- Y8SiSe4S3 (R-3m), (0001) surface, ending in 4 Se over 4 Y and, on the other side, ending in 4 Y over SiS3: DFT (r2SCAN) average surface energy 1.30 J m⁻², azimuthally averaged mean surface stress (tensile > 0) 0.0 N/m
- YCuOSe (P4/nmm), Se vacancy: hybrid DFT (HSE06) (remark: further charges may be stable) (+2/0) CTL above the VBM 0.50 eV, (+2/0) CTL below the CBM 1.93 eV, (0/−1) CTL above the VBM 2.09 eV, (0/−1) CTL below the CBM 0.34 eV, (−1/−2) CTL above the VBM 2.20 eV, (−1/−2) CTL below the CBM 0.23 eV
- metavariscite (AlPO<sub>4</sub>·2H<sub>2</sub>O), (10-1) facet, terminated by H (out of OH) over O (out of AlPO<sub>3</sub>H), H, O (out of OH), H (out of OH), O, AlPO<sub>2</sub>H (out of AlPO<sub>3</sub>H), OH, O (out of OH) and AlPO<sub>3</sub>H: DFT (r2SCAN) specific surface energy 0.56 J m⁻²
- orthorhombic Zn<sub>2</sub>MgO<sub>3</sub> (Imm2), antisite zinc on the magnesium sublattice, in the growth limit that most favours this defect: r2SCAN with HSE06 band edges (remark: Its formation energy is below zero at every Fermi level, so either the crystal takes up this defect in bulk, or a competing phase that would limit it isn't listed) energy of formation for net charge 0 with the electron chemical potential at the VBM -0.13 eV
- monoclinic MoNaSbO<sub>5</sub> (P2<sub>1</sub>/c), (100) facet, terminated by O over Na: DFT (r2SCAN) mean in-plane tensile surface stress -0.3 N/m
- stannite SnCdAg<sub>2</sub>S<sub>4</sub>, antisite cadmium on the tin sublattice: r2SCAN+rVV10 with HSE06 band edges (−1/−2) CTL above the VBM 0.57 eV, (−1/−2) CTL below the CBM 0.74 eV
- La2MgTiO6 (P21/c), Ti vacancy: r2SCAN with HSE06 band edges (remark: further charges may be stable) (+3/+2) CTL above the VBM 1.08 eV, (+3/+2) CTL below the CBM 3.86 eV, (+2/0) CTL above the VBM 1.17 eV, (+2/0) CTL below the CBM 3.77 eV, (0/−2) CTL above the VBM 1.48 eV, (0/−2) CTL below the CBM 3.47 eV
- double perovskite TaNdSr<sub>2</sub>O<sub>6</sub>, fluorine-on-oxygen substitution, Wyck. 4e, frac. coords 0.18 0.04 0.27, defect's lowest-energy growth limit: r2SCAN with HSE06 band edges (remark: further charges may be stable) energy of formation for net charge +1 with the electron chemical potential at the VBM -3.40 eV, energy of formation for net charge 0 with the electron chemical potential at the VBM 1.44 eV